r2SCAN predicts that K2Ta3WO12 (R-3m) has a spontaneous magnetization of 0.041 T and a spin polarization of the density of states at the Fermi level of -98 %.

HSE06 gives Ca3SnS4 (P4/mmm) a calculated smallest valence-to-conduction band separation at the same k-point of 0.75 eV, a calculated fundamental gap including spin–orbit effects of 0.69 eV and a calculated minimum direct band gap with spin-orbit coupling of 0.70 eV.

r2SCAN predicts that HfZn3 (Cmcm) has a V/N of 16 Å³/atom.

r2SCAN+rVV10 gives C5H4O3 (P212121) a nearest-neighbour C–H distance of 1.08 Å, a nearest-neighbour C–O distance of 1.20 Å and a C–C nearest-neighbor distance of 1.33 Å.

r2SCAN predicts that HfZr2Pt9 (P4/mmm) has a resistivity × MFP, worst axis of 75.0 ×10⁻¹⁶ Ω m².

r2SCAN gives Mg16PtZn12 (Cm) a mean Bader atomic volume of magnesium of 7.4 Å³, a mean Bader atomic volume of platinum of 38.9 Å³ and a mean Bader atomic volume of zinc of 29.8 Å³.

r2SCAN predicts that Ta6PtAl (Pm-3) has a K0 of 216 GPa.

r2SCAN+rVV10 predicts that Cu2CdSnTe3S (Cm) has a rigidity modulus of 21.2 GPa, a Young's modulus of elasticity of 56.4 GPa, a Poisson's ratio ν of 0.33, a volumetric mass density of 5.88 g/cm3, a B of 56.3 GPa and a universal elastic anisotropy index of 0.83.

HSE06 gives K2MgUTe4 (P2/m) a calculated smallest valence-to-conduction band separation at the same k-point of 1.95 eV.

r2SCAN+U predicts that NaCoCrF6 (P-31c) has an on-site magnetic moment m_Co of 2.65 μ_B, an on-site magnetic moment m_Cr of 2.42 μ_B and an on-site magnetic moment m_F of 0.04 μ_B.

r2SCAN gives Mg6IrAg2 (P-3m1) a bandwidth of hyperbolic dispersion of 0.00 eV and an average interband contribution to Im(ε) in the 800–2500 nm range of 38.

r2SCAN+U gives NiB4O7 (P6_522) a valence-band hole effective mass within the ab plane of 21 m₀.

r2SCAN predicts that Ag2In (C2/c) has a mean Bader atomic volume of silver of 18.8 Å³ and a mean Bader atomic volume of indium of 19.2 Å³.

HSE06 gives SrCa(SO4)2 (P-3m1) a calculated band gap of 7.2 eV.

r2SCAN gives TiPd4Au4 (I4/mmm) an avg. Bader charge (Ti) of 1.65 e, an avg. Bader charge (Pd) of -0.18 e and an avg. Bader charge (Au) of -0.23 e.

r2SCAN+rVV10 gives AcIClF (R3m) an in-plane electron effective mass m*ab of 0.62 m₀ and an effective mass of electrons along the crystallographic c axis of 1.2 m₀.

r2SCAN gives Ni4BP (P4/mmm) an ε1 at 633 nm of -4.7 and an Im(ε) at 633 nm of 16.

r2SCAN predicts that Al2Te4O11 (P2_1/c) has a C44 of 54.9 GPa, a C55 of 37.2 GPa, a C66 of 32.6 GPa, a C15 of 4.6 GPa, a C25 of -7.5 GPa and a C35 of -16.5 GPa.

r2SCAN+rVV10 gives EuLu2Te4 (P2/m) a N(EF) of 0.12 per eV per atom.

r2SCAN gives ScTiIr (P-62m) an avg. Bader charge (Sc) of 1.59 e, an avg. Bader charge (Ti) of 1.25 e and an avg. Bader charge (Ir) of -2.84 e.

r2SCAN gives Ca2PdAu (P4/mmm) a bandwidth of hyperbolic dispersion of 0.00 eV and an average interband contribution to Im(ε) in the 800–2500 nm range of 27.

r2SCAN gives Au5AlSn4 (P-1) a formation enthalpy of -0.1 eV/atom.

HSE06 gives SrMoSiO5 (C2/c) a largest unsigned sphere-projected magnetic moment among molybdenum sites of 1.03 μ_B.

r2SCAN predicts that Y2Pd2In (C2/c) has a 400–700 nm absorption cross section per volume of a sphere in water in the small-particle limit of 26 μm²/μm³ and a 700–1350 nm absorption cross section per volume of a sphere in water in the small-particle limit of 5.1 μm²/μm³.